Computed values

Ti7AlO12 (P1) by DFT (PBEsol) -> magnetic moment 0.08 μB/atom
chromium palladium carbide (Cr₂Pd₂C), slab model of the (10-11) surface, thickness t ≈ 7 Å (ordered-cell indices) by DFT (PBEsol) (remark: doubtful) -> magnetic moment 0.20 μB/atom